DFT results

Task: estimate the BEEF-vdW result for the Ac-Ir-Ga-Sn compound AcIrGaSn2 [P4/nmm].
Answer: D_calc 9.62 g/cc and N(EF) 0.44 per eV per atom